DFT results

With r2SCAN+rVV10, we obtain for the reaction P=O + H2 → P(H)-OH of one molecule with one P=O bond in Si32P4O74 model of phosphosilicate glass with one phosphorus atom per eight silicon atoms (at one 1.45 Å bond picked as typical, with the attacked P bonded to O at 1.45, O at 1.57, O at 1.58 and O at 1.58 Å, and the double bond's O to 1 P, in the product) (remark: the glass is a bond-switching model) an interatomic distance of the attacked P from the double-bond O of 1.60 Å, a distance of the molecule's attacking hydrogen atom from the attacked phosphorus atom of 1.41 Å, a H(attacking)–H(transferred) distance of 2.02 Å and a distance from the double bond's O to the transferred H of 0.98 Å.